Calculations on gaseous CFClBr (name: bromochlorofluoromethyl radical) with ωB97X-D3(BJ) yield a Hirshfeld atomic charge of C of 0.03 e, a Hirshfeld atomic charge of F of -0.06 e, a Hirshfeld atomic charge of Cl of 0.01 e, a Hirshfeld atomic charge of Br of 0.02 e, a Hirshfeld spin population on the C atom of 0.62 and a Hirshfeld spin population on the F atom of 0.10.
With ωB97X-D3(BJ), we obtain for gaseous CF3⁺ (singlet, cation of: trifluoromethyl radical) a Hirshfeld atomic charge of C of 0.57 e and a Hirshfeld (stockholder) charge of each F atom of 0.14 e.
Calculations on gaseous CF2ClBr⁺ (doublet, cation of: bromochlorodifluoromethane) with ωB97X-D3(BJ) yield a Hirshfeld atomic charge of C of 0.23 e, a Hirshfeld (stockholder) charge of each F atom of 0.02 e, a Hirshfeld atomic charge of Cl of 0.27 e, a Hirshfeld atomic charge of Br of 0.47 e, a Hirshfeld spin population on the C atom of 0.01 and a Hirshfeld spin on each F of 0.00.